{"formula": "Fr3KTe2", "sg": "No. 115", "xc": "r2SCAN+rVV10", "electron mass (in the ab plane) [m_e]": 0.29, "electron mass (along c) [m_e]": 0.30}
{"formula": "NdH2I", "sg": "No. 166", "xc": "r2SCAN+rVV10", "electron mass (in the ab plane) [m_e]": 0.81, "electron mass (along c) [m_e]": 1.3}
{"formula": "Cs2PdBi2", "sg": "No. 63", "xc": "r2SCAN+rVV10", "electron mass (along a) [m_e]": 0.11, "electron mass (along c) [m_e]": 0.73, "electron mass (along b) [m_e]": 4.3}
{"formula": "CsRhMo2O8", "sg": "No. 12", "xc": "DFT (r2SCAN)", "electron mass (along b) [m_e]": 0.66, "electron mass (along a) [m_e]": 1.1}
{"formula": "CsCeAgS3", "sg": "Cmcm", "xc": "r2SCAN+rVV10", "electron mass (along a) [m_e]": 35}
{"formula": "lanthanum pentaphosphide (LaP5)", "sg": "No. 11", "xc": "DFT (r2SCAN)", "electron mass (at 10° from [101]) [m_e]": 0.30, "electron mass (at 4° from [10−1]) [m_e]": 0.68, "electron mass (along b) [m_e]": 1.1}
{"formula": "PbCuPuS3", "sg": "No. 11", "xc": "DFT (r2SCAN)", "electron mass (at 20° from [101]) [m_e]": 1.5, "electron mass (at 10° from [10−1]) [m_e]": 5.3, "electron mass (along b) [m_e]": 6.8}
{"formula": "AgAlI4", "sg": "I-4", "xc": "r2SCAN+rVV10", "electron mass (in the ab plane) [m_e]": 0.35, "electron mass (along c) [m_e]": 0.41}
{"formula": "C8H10F3N3O3", "sg": "No. 2", "xc": "r2SCAN+rVV10", "electron mass (at 5° from a) [m_e]": 3.3, "electron mass (at 9° from b) [m_e]": 8.6, "electron mass (at 8° from the normal to the ab plane) [m_e]": 48}
{"formula": "Cs2KMo3F12", "sg": "No. 166", "xc": "r2SCAN+U", "electron mass (in the ab plane) [m_e]": 0.94, "electron mass (along c) [m_e]": 28}
{"formula": "Ag2HgSnSe2S2", "sg": "No. 5", "xc": "r2SCAN+rVV10", "electron mass (along b) [m_e]": 0.072, "electron mass (at 3° from the normal to the ab plane) [m_e]": 0.073, "electron mass (at 3° from a) [m_e]": 0.11}
{"formula": "nickel carbonate (NiCO3)", "sg": "No. 62", "xc": "r2SCAN+U", "electron mass (along c) [m_e]": 12, "electron mass (along a) [m_e]": 18, "electron mass (along b) [m_e]": 28}
{"formula": "Y2In3UTe6", "sg": "C2/m", "xc": "r2SCAN+rVV10", "electron mass (along a) [m_e]": 0.37, "electron mass (along b) [m_e]": 0.40, "electron mass (normal to the ab plane) [m_e]": 3.8}
{"formula": "CaAg2F8", "sg": "No. 15", "xc": "DFT (r2SCAN)", "electron mass (along [101]) [m_e]": 4.9, "electron mass (along b) [m_e]": 5.7}
{"formula": "CrAsSe3", "sg": "No. 62", "xc": "r2SCAN+rVV10", "electron mass (along b) [m_e]": 0.20, "electron mass (along c) [m_e]": 0.86, "electron mass (along a) [m_e]": 0.89}
{"formula": "PaZrMoO6", "sg": "No. 163", "xc": "r2SCAN+U", "electron mass (in the ab plane) [m_e]": 11, "electron mass (along c) [m_e]": 19}
{"formula": "PZT 75/25 (Pb4Zr3TiO12)", "sg": "No. 8", "xc": "DFT (r2SCAN)", "electron mass (at 22° from [101]) [m_e]": 0.87, "electron mass (along b) [m_e]": 0.92, "electron mass (at 29° from [10−1]) [m_e]": 1.1}
{"formula": "K3PmY2S6", "sg": "No. 12", "xc": "r2SCAN+rVV10", "electron mass (along b) [m_e]": 0.52, "electron mass (along a) [m_e]": 0.52, "electron mass (normal to the ab plane) [m_e]": 0.73}
{"formula": "ZnCl2·3H2O", "sg": "No. 2", "xc": "r2SCAN+rVV10", "electron mass (at 6° from the normal to the ab plane) [m_e]": 0.42, "electron mass (at 6° from [110]) [m_e]": 0.45, "electron mass (at 9° from [1−10]) [m_e]": 0.46}
{"formula": "K5CaTaP4", "sg": "No. 9", "xc": "r2SCAN+rVV10", "electron mass (at 2° from c) [m_e]": 2.0, "electron mass (along b) [m_e]": 5.7, "electron mass (at 2° from the normal to the bc plane) [m_e]": 14}
{"formula": "RbMg2Zn2P3", "sg": "R-3m", "xc": "DFT (r2SCAN)", "electron mass (in the ab plane) [m_e]": 0.096, "electron mass (along c) [m_e]": 0.54}
{"formula": "Sr2InIrO6", "sg": "No. 12", "xc": "DFT (r2SCAN)", "electron mass (at 10° from the normal to the ab plane) [m_e]": 5.2, "electron mass (along b) [m_e]": 8.7, "electron mass (at 10° from a) [m_e]": 8.7}
{"formula": "NH4NiPO4·6H2O", "sg": "No. 31", "xc": "r2SCAN+U+rVV10", "electron mass (along b) [m_e]": 48}
{"formula": "Cs2VTe2S", "sg": "C2/m", "xc": "r2SCAN+rVV10", "electron mass (at 19° from the normal to the ab plane) [m_e]": 1.2, "electron mass (at 19° from a) [m_e]": 2.7, "electron mass (along b) [m_e]": 5.0}
{"formula": "plutonium trichloride (PuCl3)", "sg": "No. 176", "xc": "DFT (r2SCAN)", "electron mass (along c) [m_e]": 6.9}
{"formula": "CaU(PO4)2", "sg": "No. 62", "xc": "r2SCAN+U", "electron mass (along b) [m_e]": 7.0, "electron mass (along a) [m_e]": 8.6, "electron mass (along c) [m_e]": 33}
{"formula": "LiSbSiO5", "sg": "C2/c", "xc": "DFT (r2SCAN)", "electron mass (at 3° from the normal to the bc plane) [m_e]": 0.39, "electron mass (at 3° from c) [m_e]": 0.45, "electron mass (along b) [m_e]": 0.63}
{"formula": "RbEuSb", "sg": "No. 129", "xc": "r2SCAN+rVV10", "electron mass (in the ab plane) [m_e]": 1.0, "electron mass (along c) [m_e]": 0.62}
{"formula": "Ga2Te2BrCl", "sg": "No. 8", "xc": "r2SCAN+rVV10", "electron mass (along b) [m_e]": 0.15, "electron mass (at 17° from c) [m_e]": 0.53, "electron mass (at 17° from the normal to the bc plane) [m_e]": 3.4}
{"formula": "K2Cd3Ge2S8", "sg": "No. 5", "xc": "r2SCAN+rVV10", "electron mass (at 14° from [101]) [m_e]": 0.25, "electron mass (at 13° from [10−1]) [m_e]": 0.31, "electron mass (along b) [m_e]": 0.42}
{"formula": "CdBeS2", "sg": "I-42d", "xc": "DFT (r2SCAN)", "electron mass (in the ab plane) [m_e]": 0.28, "electron mass (along c) [m_e]": 0.34}
{"formula": "9R-barium manganite", "xc": "r2SCAN+U", "electron mass (in the ab plane) [m_e]": 6.0, "electron mass (along c) [m_e]": 45}